DFT results

crystal & space group & system & method & isotropic part of the ¹⁷O hyperfine tensor [MHz] & ¹⁷O anisotropic HFCC A$_{aniso}$ (A∥ = A$_{iso}$ + 2A_aniso) [MHz] & electric quadrupole interaction constant eQV_zz/h of O-17 [MHz] & spin density integrated over the atom's Voronoi cell [electrons] \\
\hline
alpha-quartz SiO2 & P3221 & Cu on Si's site, charge -2, spin 1/2, about C2 symmetry, nucleus: O with 2 Si at 1.59 to 1.64 Å, 4.37 Å from the atom with the most spin, mean of 2 alike & PBEsol on HSE06 geometries & -4.13 & -0.58 & -5.05 & 0.004 \\
baddeleyite-type HfO$_{2}$ & - & Si$_{Hf}$ defect, charge +1, spin 1/2, about C1 symmetry, nucleus: O with 3 Hf at 2.04 to 2.14 Å, 2.71 Å from the atom with the most spin & DD-PBE0 on HSE06 geometries & -5.37 & -5.35 & 0.58 & 0.030 \\